Y2CuGe2 (C2/m) was studied in DFT (r2SCAN), where its magnetic moment per atom equals 0.13 μB/atom.
Ni2PdCu6 (P-6m2) was studied in DFT (r2SCAN), where its magnetic moment per atom equals 0.08 μB/atom.
MnCo4Ge6 (I-42m) was studied in DFT (r2SCAN), where its magnetic moment per atom equals 0.45 μB/atom.
Within DFT (r2SCAN), Fe5Ni6Ir (Immm) is found to have a magnetic moment per atom of 1.62 μB/atom.
MnRu2As (Fm-3m) was studied in DFT (r2SCAN), where its magnetic moment per atom equals 0.00 μB/atom.
InRhIrO6 (P-31c) was studied in DFT (r2SCAN), where its magnetic moment per atom equals 0.33 μB/atom.
Within r2SCAN+rVV10, Bi-2212 (Sr2CaBi2Cu2O8) (I4/mmm) is found to have a magnetic moment per atom of 0.00 μB/atom.
Within DFT (r2SCAN), Nb2FeRh5 (Pbam) is found to have a magnetic moment per atom of 0.00 μB/atom.